β-Mo2N-type W2N(001), tetragonal, bare, MoO2Cl2 adsorbed on a full inhibitor layer of (dimethylamino)trimethylsilane (bound by SiMe3(NMe2) → SiC5H14N* + ½ H2; 2.0 per nm²), less one molecule per cell,, 1.46 nm² supercell
functional: r²SCAN+rVV10
remark: a better pose may have been missed; its electronic state is in doubt; the slab has a lower form
d_min(Cl_molecule–W_surface): 2.47 Å
d_min(O_molecule–W_surface): 1.90 Å
Δz of the precursor's Mo from the undisturbed layer's top heavy atom, positive above it: -2.8 Å
net QTAIM (Bader) charge of the adsorbed species: -1.75 e